First-principles data

zb-AlN:Be,Zr with Be on 16.7% and Zr on 16.7% of cation sites, σ = 0, single SQS configuration, Al<sub>32</sub>Be<sub>8</sub>Zr<sub>8</sub>N<sub>48</sub>; DFT (PBEsol) (remark: not checked against measurements; sensitive to the k-mesh or electronic state); energy referenced to the wurtzite polymorph 59.5 meV per formula unit
OH-terminated amorphous InGaZnO<sub>4</sub> (6.9 OH nm⁻²), band of the bend of OH bonded to two Zn (mixed with the bend of OH bonded to Ga and In; the lower in wavenumber of 2 such; one mode per cell) at the reacting site before the step O-H* + O-AlMe2* → (O)2AlMe* + CH4 (earlier: AlMe3 monomer binds at O-H and loses Me as CH4), cell area 1.2 nm²; DFT (PBEsol) (remark: not checked against measurements; one small patch, and a learned potential made the glass; rough, from few k-points); infrared band strength per cell, summed over the two in-plane axes 80 km/mol
In/W<sub>2</sub>N(001) (single adatom, clean surface, tetragonal β-Mo<sub>2</sub>N structure type); rev-vdW-DF2 (remark: the surface is metastable, as it has a lower form); d<sub>min</sub>(adatom–N) at the saddle point of the lowest-energy hopping path 2.59 Å; elevation above the unadsorbed surface's outermost atom at the activated state of the easiest hop 2.15 Å; Bader charge at the transition state of the lowest-barrier hop 0.18 e; absolute value of the Hirshfeld-projected spin moment on the adatom, easiest-hop TS 0.00 μ_B
Cu(111) (clean surface), C atom (in C4H10AlO; bonded to 3 H and Al) of the adsorbed product of the step AlMe2(OiPr) → AlMe(OiPr)* + Me*, 1.14 nm⁻² coverage; PBEsol ΔSCF on r²SCAN+rVV10 geometries (remark: not checked against measurements; the product may have lower forms; the hole is probably overscreened in this small cell); ΔBE (C 1s, adsorbate-free surface WF added) vs. C bonded to 3 H and Al in the gas-phase DMAI monomer, AlMe2(OiPr) -1.03 eV
bilayer of MoSiGeN4 (N-Si-N-Mo-N-Ge-N from the bottom) on MoSi2N4 in AbBcBbA BcCaCcB stacking, stacking order: bottom → top, anions: uppercase, in-plane lattices: strained to match; r²SCAN+rVV10 (remark: not checked against measurements); absolute Γ-point VBM position (referenced to the vacuum above) -5.809 eV; fraction of the VBM state localized on layer 1 from the bottom 91 %; fraction of the VBM state localized on layer 2 from the bottom 9 %; CB edge position (K point) vs. top vacuum level -4.261 eV; fraction of the CBM probability density in layer 1 from the bottom 0.00 %; fraction of the CBM probability density in layer 2 from the bottom 100 %
amorphous Ga-Zn-O with Ga:Zn = 2:1, O atom (of a hydroxyl; neighbours Ga at 1.99 Å (which has 5 O), Ga at 2.01 Å (5 O); H at 0.966 Å; 0.97 Å from the defect) at interstitial H (charge -1; as a hydroxyl; nearest metals Ga at 2.5 Å, Ga at 2.5 Å, Ga at 2.6 Å, Ga at 3.0 Å and Ga at 3.1 Å); LAK ΔSCF on r²SCAN geometries (remark: a learned potential made the glass; metals trap two of the electrons; includes a lasting rearrangement of the glass; without the cell's charged background, about 0.2 eV higher per unit of positive charge); O 1s XPS binding energy shift vs. the mean over O atoms in the defect-free film 0.63 eV
aqueous oxidation of the Si-Si bond of SiH2-SiH2 in the ring SiH2(SiH2)4 (a cluster model of amorphous silicon) by H2O2, 3 more waters included explicitly, 1 mol dm⁻³ etchant, oxidation proceeds stepwise; ωB97M-V/C-PCM//B3LYP-D4 (remark: this method missed its lab check); Gibbs free energy of the reactant complex relative to the separated reactants at 25 °C 29.1 kJ/mol; Gibbs free energy of the intermediate (adduct) relative to the separated reactants at 25 °C 111.5 kJ/mol; second transition-state free energy at 25 °C for silicon–oxygen bond formation with hydrogen transfer and cleavage of the Si–Si and O–O bonds, referenced to infinitely separated reactants 139.7 kJ/mol; ΔG(separated reactants → product complex) at 25 °C -461.6 kJ/mol
4H-carborundum (P6<sub>3</sub>mc), Mn<sub>Si</sub> center, 4H, Si(k) site, charge state -1, 4 unpaired electrons; r²SCAN + T-matrix (remark: not checked against measurements; the defect's scattering is probably a little low; a charged defect's resonance can depend on the cell's size; leaves out scattering by the defect's spin or reorientation; rough, as its electronic state depends on the k-points; sensitive to a small gap between the defect's levels); ν<sub>res</sub>, lowest resonant scattering frequency of phonons, sharp or broad, from phase shifts 4.9 THz
TiO<sub>2</sub>(001) (anatase, hydroxylated, terminal OH at 4.7 nm⁻²), Ti atom (in ClHOTi; bonded to O and Cl, and to 2 O of the surface) of the adsorbed product of the step (O)2TiCl2* + H2O → (O)2TiCl(OH)* + HCl (earlier: TiCl4 binds at O-H and loses Cl as HCl, then the grafted group loses Cl as HCl to another O-H), 0.78 nm⁻² coverage; HSE06 ΔSCF on r²SCAN+rVV10 geometries (remark: its lab check passed, but had no case like this; the real surface's full reconstruction is left out; its calibration, in a metal, may not carry over; the product may have lower forms; less sure for a transition metal in a compound); binding energy E<sub>b</sub> of the titanium 2p3/2 level with respect to the vacuum level of the surface without adsorbates (calibrated to one measured line) 463.19 eV
zinc-blende ZnSe, V<sub>Zn</sub> center, M<sub>tot</sub> = 1 μ_B at q = -1, M<sub>tot</sub> = 0 μ_B at q = -2; HISS (remark: from an extrapolated curve; such values missed their lab check); reorganization energy in charge state -1, from the optimized geometry of charge state -2 0.36 eV; HR factor, q = -1, starting at the q = -2 geometry 26
amorphous InGaZnO_x (In/Ga/Zn molar ratio 2/1/1), Ga atom (bonded to 4 O; to 5 O without the defect; 2.88 Å from the defect) at interstitial H (charge +1; as a hydroxyl; nearest metals Zn at 2.5 Å, In at 2.6 Å, Zn at 2.7 Å, Ga at 2.9 Å and Zn at 2.9 Å); r2SCAN meta-GGA (remark: not checked against measurements; a learned potential made the glass; includes a lasting rearrangement of the glass; without the cell's charged background, about 0.2 eV higher per unit of positive charge; with the core hole its sign may differ); initial-state Ga 1s core-level binding energy shift relative to the Ga average in the defect-free film -0.14 eV; initial-state ΔBE(Ga 1s) vs. the same atom without the defect 0.10 eV
Pt(CO)<sub>2</sub> adsorbate on Pt(111); rev-vdW-DF2; nearest-neighbor distance from adsorbate Pt to surface Pt 2.66 Å; d<sub>min</sub>(C–Pt), adsorbate C to surface Pt 1.99 Å; d<sub>max</sub>(Pt-C) within the adsorbate 2.01 Å; d<sub>max</sub>(C-O) within the adsorbate 1.17 Å
SiO2 on Si(001), Si atom (bonded to 1 H at 1.45 Å and 3 O at 1.62 to 1.65 Å; bonded to the added H; 1.9 Å into the amorphous SiO2 from the interface) at a regular Si-Si bond with added 2 H (charge 0; 1.2 Å into the amorphous SiO2 from the interface) in a stack; PBEsol ΔSCF on HSE06 geometries (remark: atoms' shifts narrowly missed their lab check; one small model of the interface; the frozen core made Si's shifts 12% too large in test molecules; includes this model's interface dipole); Si 2p XPS chemical shift from the mean binding energy inside the defect-free silicon 2.94 eV; ΔE<sub>init</sub>(Si 2p) relative to the mean binding energy inside the defect-free Si 1.06 eV; Si 2p BE shift due to core-hole screening, relative to the mean line inside the Si in the absence of the defect 1.88 eV
Zn at the Σ5 (310)[001] symmetric tilt grain boundary in fcc Al, substituting on the most open Al site, one solute atom per 1.01 nm²; r2SCAN meta-GGA (remark: this method missed its lab check); segregation energy ΔE<sub>seg</sub> from a bulk Al substitutional site (negative if bound) 0.05 eV
Si<sub>0.75</sub>Ge<sub>0.25</sub>(001)/SiO<sub>2</sub> heterostructure with the Si<sub>0.75</sub>Ge<sub>0.25</sub> epitaxially strained to Si, Ge atom (bonded to 3 Si at 2.42 to 2.58 Å; 2.0 Å from the defect's centre; 6.3 Å into the Si0.75Ge0.25 from the interface) at a Ge vacancy (charge 0; 7.7 Å into the Si0.75Ge0.25 from the interface) in a stack; HSE06 ΔSCF (remark: atoms' shifts narrowly missed their lab check; one small model of the interface; the alloy is an ordered stand-in); Ge 2p core-level shift relative to the mean binding energy inside defect-free Si<sub>0.75</sub>Ge<sub>0.25</sub> 0.07 eV
free-standing rutile (P42/mnm) GeO<sub>2</sub>(110) slab with 6 cation layers, 2×1 cell, bare, 2 Y_Ge + 1 V_O per 36 Å² cell, dopants in the second cation layer; PBEsol on r²SCAN+rVV10 geometries (remark: the same calculation in r2SCAN+rVV10 missed its lab check); Y segregation energy relative to the slab centre (negative if favourable) -0.076 eV per Y